Computed values

Calculations on Fe2CaP2 in No. 139 with PBEsol yield a K0 of 112 GPa.